First-principles data

According to DFT (r2SCAN), interstitial molecular O2 in amorphous indium gallium oxide (In:Ga = 3:1) (charge -1, as a superoxide ion, with O bonded to In at 2.31 Å, and O bonded to In at 2.32 Å, In at 2.50 Å) (remark: a learned potential made the glass) has an O–O bond distance of 1.330 Å, a highest harmonic vibrational frequency of the defect atoms (host fixed) of 1142 cm-1 and an average partial charge of that oxygen from Bader analysis of -0.40 e.